| crystal | system | functional | remark | energy per atom above the bulk-metal reference [eV] | per-atom atomization energy of the supported cluster, to free atoms and the bare surface [eV] |
|---|---|---|---|---|---|
| adsorbed Ta cluster of size n = 2 on an isolated MoS$_2$ monolayer with a 1/16 fraction of S vacancies in its top S plane | most stable configuration found, no reaction with the surface | PBEsol | the same calculation in r2SCAN+rVV10 missed its lab check; rests on an intact structure that is metastable against reacting with the surface; the program warned about an electronic state; the flat form isn't level | 2.50 | 6.43 |
| Ir_4 on O-terminated TiN(111), O filling every site of the next N layer | most stable configuration found, no reaction with the surface | RPBE | the same calculation in r2SCAN+rVV10 missed its lab check; a cluster changed between flat and heaped in this method; an idealized termination; the flat form isn't level | 2.91 | 3.62 |